{"compound": "CrGaO₃", "space_group": "R3c, no. 161", "system": "Ge replacing Ga (GeGa), doped with 25% germanium", "method": "LDA", "total magnetic moment per cell [μB]": 12.95, "maximum atom-resolved spin moment [μB]": 3.332}
{"compound": "(001) Na₂CuInP₂ surface", "space_group": "P4̄m2, no. 115", "system": "film thickness 7.1 Å", "method": "HSE06", "IP [eV]": 2.52}
{"compound": "Li₂CO₃ (lithium carbonate)", "space_group": "P2₁/m, no. 11", "method": "PBE", "electron band mass [m_e]": 1.65}
{"compound": "(112̄0) PbCdTe₂ surface", "space_group": "R3̄m, no. 166", "system": "film thickness 9.0 Å", "method": "PBEsol", "calculated lowest direct bandgap [eV]": 1.021}